{"compound": "Ti2Mo5", "space_group": "C2/m", "system": "(100) surface, 9.8 Å film", "method": "r2SCAN meta-GGA", "E_surf [J m⁻²]": 2.74}
{"compound": "Cu2Pt", "space_group": "I4/mmm", "system": "(001) slab, thickness t = 4.9 Å", "method": "DFT (PBEsol)", "E_surf [J m⁻²]": 1.87}